Computed values

Hf segregant at the Σ11 (113)[1-10] STGB in fcc Cu, solute coverage of one atom per 0.85 nm²
functional: r2SCAN
remark: not checked against measurements
surface segregation energy from a substitutional site in bulk Cu, solute at its most stable site on either fracture surface (negative if bound): -0.33 eV